Calculations on YPd3S4 (Pm-3n, cubic) with r²SCAN yield a shear modulus μ of 29 GPa and a tensile modulus of 80 GPa.